| Compound | Symmetry | Functional | Refractive index at long wavelengths | Electronic permittivity | Refractive index at 589 nm | Birefringence at long wavelengths | Birefringence at 589 nm | Abbe number |
|---|---|---|---|---|---|---|---|---|
| KBaNbS$_4$ | Pnma, orthorhombic | r2SCAN+rVV10 shifted to the HSE06 gap | 2.28 | 5.20 | 2.45 | 0.033 | 0.067 | 9.1 |